{"formula": "MgTi2Nb", "sg": "P4/mmm", "case": "(110) surface, 4.7 Å film", "xc": "optB88-vdW", "work function φ [eV]": 4.1}
{"formula": "NbNi3", "sg": "P63/mmc", "case": "(0001) face, film thickness 6.4 Å", "xc": "DFT-PBEsol", "work function φ [eV]": 4.9}
{"formula": "F6MgMo", "sg": "C2/m", "case": "free-standing 2D crystal, 1L", "xc": "HSE03", "IP [eV]": 7.5}
{"formula": "Ca2Ga2SrZn2", "sg": "R-3m", "case": "(11-20) face, film thickness 11.2 Å", "xc": "hybrid DFT (HSE06)", "remark": "doubtful: it includes the strain energy of another functional's geometry", "surface energy σ [J m⁻²]": 0.9}
{"formula": "RuRh2Pt", "sg": "I4/mmm", "case": "(100) surface, 3.8 Å film", "xc": "DFT-PBEsol", "work function φ [eV]": 5.4}
{"formula": "PoTi", "sg": "P63/mmc", "xc": "PBEsol+SOC", "N(E) within ~0.4 eV of E_F [states/eV per atom]": 0.868}
{"formula": "AlGaIn2P4", "sg": "Pc", "xc": "hybrid DFT (HSE06)", "calculated largest spacing between adjacent energy levels near the Fermi level [eV]": 1.977, "calculated gap between the highest occupied and lowest unoccupied levels [eV]": 1.977, "experimental value": "Al0.25Ga0.25In0.5P (alloy, F-43m): band gap = 2.25 eV (disordered alloy, at direct-indirect crossover composition)"}
{"formula": "Pd8Zn2Sb", "sg": "C2/m", "case": "(110) surface, 7.7 Å film", "xc": "optPBE-vdW", "N(E) within ~0.2 eV of E_F [states/eV per atom]": 0.463}